Simulation summary

formula; symmetry; method; result
ordered GaTe0.5Se0.5; R3m; DFT (LDA); "Voigt–Reuss–Hill shear modulus 20.08 GPa; Hill Young's modulus EH 50.01 GPa; C11 87.51 GPa; C12 23.35 GPa; C13 15.80 GPa"
ordered AlP0.5As0.5; F-43m; GFN1-xTB (tight binding); "Voigt–Reuss–Hill shear modulus 33.35 GPa; Hill Young's modulus EH 86.15 GPa; C11 97.10 GPa; C12 54.83 GPa; C44 45.27 GPa"
NaLiAl2Se4; P4/mmm; PET-OMAD-S (machine-learned potential); "Voigt–Reuss–Hill shear modulus 34.12 GPa; Hill Young's modulus EH 86.30 GPa; C11 122.5 GPa; C12 29.62 GPa; C13 23.20 GPa; C33 154.4 GPa"
AlGa7PAs7; Cm; MACE-MPA-0 (machine-learned potential); "Voigt–Reuss–Hill shear modulus 34.40 GPa; Hill Young's modulus EH 88.94 GPa; Poisson's ratio (Hill) 0.293; Vickers hardness (empirical model) 5.194 GPa; vL (polycrystal) 4.965 km/s; polycrystalline transverse sound velocity 2.687 km/s"